Computed values

crystal, case, functional, remark, isotropic hf interaction constant a of ⁶⁹Ga [MHz], "b(⁶⁹Ga) (axial hf term, A∥ = a + 2b) [MHz]"
hexagonal gallium mononitride, "antimony-on-nitrogen substitution, charge +2, spin 1, about C1 symmetry, nucleus: Ga with 3 N at 1.89 to 1.92 Å and 1 Sb at 2.47 Å, 2.47 Å from the atom with the most spin", r2SCAN on HSE06 geometries, the ground state is unsure; the isotropic part lacks core polarization; in a test radical the isotropic part was over 25% off the all-electron value, -43.4, 11.2